{"compound": "Zr₃C₂Te", "space_group": "R3m", "method": "DFT-r2SCAN", "atomic volume [A^3/atom]": 16}